DFT results

Crystal & Space group & Case & Theory & Surface energy σ [J m-2] \\
\hline
zirconium palladium silicide ZrPdSi & #62 & (001)-oriented surface, terminated by Pd over Si & r2SCAN & 2.11 \\